Formula  Functional  Remark  Result  measured
FeGa3 (001) [P42/mnm]/ZnGa2O4 (100) [Fd-3m]  r2SCAN+rVV10  -  shortest distance across 1.97 Å; interface dipole -0.990 eV  -
Fm-3m BaF2(111) on P63/mmc SrCuAs(0001)  r2SCAN+rVV10  -  work of separation 0.490 J/m²; shortest distance across 2.54 Å; interface dipole -0.808 eV  -
LiBr (100) [Fm-3m]/RbF (100) [Fm-3m]  r2SCAN+rVV10  -  work of separation 0.257 J/m²; shortest distance across 3.21 Å; interface dipole 1.39 eV  -
P3121 GaPO4(0001) on I4122 CdAs2(100), fit 2  r2SCAN+rVV10 with HSE06 band edges  -  valence offset (film less substrate) -3.64 eV; conduction offset (film less substrate) 2.17 eV  -
Pm-3m TmMg(100) on P61 In2Se3(10-10)  r2SCAN+rVV10 with HSE06 band edges  this method failed a lab check: a barrier's change between two metals on one substrate; 4f levels left out  electron barrier 0.168 eV; hole barrier 1.70 eV  -
I41/amd HfSiO4(110) on R-3m KLaTe2(01-12)  r2SCAN+rVV10  -  work of separation 0.622 J/m²; shortest distance across 2.59 Å; interface dipole -0.0558 eV  -
ZrO2 (001) [P42/nmc]/Y2Ti2O7 (100) [Fd-3m]  r2SCAN+rVV10  -  work of separation 2.00 J/m²; shortest distance across 1.97 Å; interface dipole 0.599 eV  -
film of HfC (100) [Fm-3m] on NaBr (100) [Fm-3m]  r2SCAN+rVV10 with HSE06 band edges  this method failed a lab check: a barrier's change between two metals on one substrate  electron barrier 2.18 eV; hole barrier 3.15 eV  -
film of Cu (111) [Fm-3m] on Li3As (0001) [P63/mmc]  r2SCAN+rVV10 with HSE06 band edges  this method failed a lab check: a barrier's change between two metals on one substrate  electron barrier -0.00996 eV; hole barrier 1.09 eV  -
Pm-3m PbTiO3(100) on F-43m AlP(100)  r2SCAN+rVV10  -  work of separation 1.96 J/m²; shortest distance across 1.84 Å; interface dipole -1.30 eV  -
bilayer with HfS2 on top of Mo0.75W0.25Se2  r2SCAN+rVV10  -  binding energy 15.6 meV/Å²; spacing 3.44 Å; interface dipole 0.0597 eV  -
CaCrO4 (101) [I41/amd]/Ga2O3 (100) [C2/m]  r2SCAN+rVV10 with HSE06 band edges  -  valence offset (film less substrate) 0.165 eV; conduction offset (film less substrate) -0.443 eV  -
C2/c Bi2Se3O10(100) on F-43m AlP(100)  r2SCAN+rVV10 with HSE06 band edges  -  valence offset (film less substrate) -1.54 eV; conduction offset (film less substrate) 0.883 eV  -
GaSb (100)–Ni2Si interface  r2SCAN with HSE06 band edges  this method failed a lab check: a barrier's change between two contacts on one III–V crystal; this method failed a lab check: a barrier's change between two nitrides or other such compounds on Si or Ge  electron barrier 0.434 eV; hole barrier 0.103 eV  -
CaPtF6 (01-12) [R-3]/As2Te3 (001) [C2/m]  r2SCAN+rVV10 with HSE06 band edges  -  valence offset (film less substrate) -3.78 eV; conduction offset (film less substrate) 0.206 eV  -
BN (110) [F-43m]/Na2PtO2 (001) [Immm]  r2SCAN+rVV10 with HSE06 band edges  -  valence offset (film less substrate) -3.42 eV; conduction offset (film less substrate) -0.815 eV  -
GaAs (110)–Ho interface  r2SCAN with HSE06 band edges  this method failed a lab check: a barrier's change between two contacts on one III–V crystal; this method failed a lab check: a barrier's change between two nitrides or other such compounds on Si or Ge; 4f levels left out  electron barrier 0.665 eV; hole barrier 0.560 eV  Ho on GaAs: Schottky barrier for electrons 0.74 eV (film, 1e+16 carriers per cm³, MOCVD-grown GaAs, metal deposited in UHV, I-V)
SiGe (100)–V5Si3 interface  r2SCAN with HSE06 band edges  -  electron barrier 0.677 eV; hole barrier 0.358 eV  -
ZrTe3 (001) [P21/m]/Co2FeAl (110) [Fm-3m]  r2SCAN+rVV10  -  work of separation 1.71 J/m²; shortest distance across 2.47 Å; contact potential -0.0469 eV  -
RbF (100) [Fm-3m]/BaO (100) [Fm-3m]  r2SCAN+rVV10  -  work of separation 0.695 J/m²; shortest distance across 2.80 Å; interface dipole -0.726 eV  -
P4/nmm SrHBr(001) on P-1 Nb2Se9(001)  r2SCAN+rVV10  -  work of separation 0.108 J/m²; shortest distance across 3.41 Å; interface dipole 0.247 eV  -
MoTi/a-HfO2 interface  r²SCAN  a learned potential made the glass; this method failed a lab check: effective work function on HfO₂  effective work function 3.69 eV  -
Ag (110) [Fm-3m]/Ni3C (01-12) [R-3c]  r2SCAN+rVV10  -  work of separation 2.84 J/m²; shortest distance across 2.48 Å; contact potential -0.320 eV  -
film of Fe3Si (111) [Fm-3m] on Al2O3 (0001) [R-3c]  r2SCAN+rVV10 with HSE06 band edges  this method failed a lab check: a barrier's change between two metals on one substrate  electron barrier 3.27 eV; hole barrier 4.93 eV  -